First-principles data

2H-SiC (space group P63mc) by DFT-r2SCAN → smallest principal effective mass of holes 1.12 m_0, largest principal effective mass of holes 1.42 m_0, depth of the highest opposite-spin valence state below the valence band maximum 0.00 eV, energy separation to the next band at the valence band maximum 0.00 eV; vs observed: SiC (6H, P63mc): hole mass 1 m_e
MgO (space group Fm-3m) by r²SCAN+rVV10 → smallest principal effective mass of holes 2.22 m_0, largest principal effective mass of holes 2.22 m_0, depth of the highest opposite-spin valence state below the valence band maximum 0.00 eV, energy separation to the next band at the valence band maximum 0.00 eV
Ag15CuTa15NbO48 (space group P1) by DFT-r2SCAN (remark: or more) → smallest principal effective mass of holes 50.00 m_0, largest principal effective mass of holes 50 m_0